Simulation summary

Task: estimate the TASK on r2SCAN+rVV10 geometries result for a shorted capacitor of wurtzite Al0.67Sc0.33N (0001) between Mo(110) electrodes (8 cation planes thick, ordered alloy with zigzag chains of the rarer cation, bcc Mo strained to fit the film, abrupt single-domain model, with 2/3 N added for each outermost cation at its top interface, polarized toward the top interface) (remark: not checked against measurements).
Answer: n-type Schottky barrier shift at the top interface with respect to the stoichiometric case 0.23 eV